Computed values

[PET-OMat-S (machine-learned potential)] MoCS [Cmc2₁]: formation energy from the elements = 0.33 eV atom⁻¹
[r2SCAN+D3(BJ)] Bi₂BaLi₄ [R3̄m]: formation energy from the elements = -0.83 eV atom⁻¹
[r2SCAN meta-GGA] Al₂PAs [I4̄2d]: formation energy from the elements = -0.69 eV atom⁻¹
[rSCAN] SnRb₂I₆ [P2₁/c] (remark: doubtful: it includes the strain energy of another functional's geometry): formation energy from the elements = -1.16 eV atom⁻¹
[PBEsol+D3(BJ)] Bi₃Tl₄Na₄Cs₄Sb [R3m] (remark: doubtful: it includes the strain energy of another functional's geometry): formation energy from the elements = -0.31 eV atom⁻¹
[DFT (PBEsol)] AgCd₂Li₂ [P4/m]: formation energy from the elements = -0.22 eV atom⁻¹
[optPBE-vdW] PtTi₂Cu₈ [C2/m] (remark: doubtful: it includes the strain energy of another functional's geometry): formation energy from the elements = -0.07 eV atom⁻¹
[DFT (PBEsol)] Bi₂AsSe [R3̄m]: formation energy from the elements = -0.11 eV atom⁻¹
[DFT-LDA] ZnSn₂O₃ [Pmn2₁], 2D sheet, 1 ML: formation energy from the elements = -1.26 eV atom⁻¹
[vdW-DF3-opt2] SrPb2Te2Se [C2/m] (remark: doubtful: it includes the strain energy of another functional's geometry): formation energy from the elements = -0.92 eV atom⁻¹
[SevenNet-0 (machine-learned potential)] Pt₅Ti₃ [P4/mmm]: formation energy from the elements = -0.94 eV atom⁻¹
[r2SCAN+SOC] SnLaMg [I4/mmm] (remark: doubtful: it includes the strain energy of another functional's geometry): formation energy from the elements = -0.71 eV atom⁻¹
[PBEsol+D3(BJ)] AuCsClF₂ [C2/m] (remark: doubtful: it includes the strain energy of another functional's geometry): formation energy from the elements = -1.47 eV atom⁻¹
[DFT (PBEsol)] MoZr₅ [P4/mmm]: formation energy from the elements = 0.03 eV atom⁻¹
[vdW-DF-C09] Pt₂HfS₃Se₃ [Cm], 2D sheet, 1 ML (remark: doubtful: it includes the strain energy of another functional's geometry): formation energy from the elements = -0.64 eV atom⁻¹
[DFT-LDA] NbMoWPt2Si6 [Cm] (remark: doubtful: it includes the strain energy of another functional's geometry): formation energy from the elements = -0.37 eV atom⁻¹
[HSE06 hybrid DFT] AlAu₆La₂ [P3̄m1] (remark: doubtful: it includes the strain energy of another functional's geometry): formation energy from the elements = -0.69 eV atom⁻¹
[DFT (PBEsol)] K₅CsH₄F₂ [C2/m]: formation energy from the elements = -1.03 eV atom⁻¹
[HSE06+D3(BJ)] SnPdSe₃ [P2₁/m] (remark: doubtful: it includes the strain energy of another functional's geometry): formation energy from the elements = -0.35 eV atom⁻¹
[r2SCAN meta-GGA] SnCd₆O₈ [Fm3̄m]: formation energy from the elements = -1.39 eV atom⁻¹
[optB86b-vdW] AgBF₅ [P4/n] (remark: doubtful: it includes the strain energy of another functional's geometry): formation energy from the elements = -2.19 eV atom⁻¹
[PET-OMat-S (machine-learned potential)] Tl₂TeCl₄Br₂ [I4/m]: formation energy from the elements = -0.94 eV atom⁻¹
[vdW-DF2] RuFe₃Sc₂C₂P₂ [Cm] (remark: doubtful: it includes the strain energy of another functional's geometry): formation energy from the elements = -0.54 eV atom⁻¹
[r2SCAN meta-GGA] Na₂KCs₃As₂ [C2/m]: formation energy from the elements = -0.41 eV atom⁻¹